A Cd dopant on a Si site in 4H-SiC (4H polytype, charge -1, spin 1/2, on the hexagonal site of Si, about C1 symmetry, nucleus: C with 4 Si at 1.87 to 1.89 Å, 6.41 Å from the atom with the most spin) was studied in HSE06 hybrid DFT, where its smallest-magnitude principal value of the ¹³C hyperfine tensor equals 0.98 MHz, its principal ¹³C hyperfine coupling constant of intermediate magnitude equals 1.04 MHz, its principal ¹³C hyperfine coupling constant of largest magnitude equals 17.9 MHz and its core-polarization contribution to the ¹³C isotropic hyperfine coupling constant equals -6.38 MHz.
Within HSE06 hybrid DFT, the O–vacancy pair in cubic diamond (C) (charge +1, spin 1/2, about Cs symmetry, nucleus: C with 4 C at 1.54 to 1.57 Å, 4.39 Å from the atom with the most spin, mean of 2 alike) (remark: may be spin-contaminated) is found to have a smallest-magnitude principal value of the ¹³C hyperfine tensor of -16.1 MHz, a principal ¹³C hyperfine coupling constant of intermediate magnitude of -16.3 MHz, a principal ¹³C hyperfine coupling constant of largest magnitude of -26.3 MHz and a core-polarization contribution to the ¹³C isotropic hyperfine coupling constant of 3.45 MHz.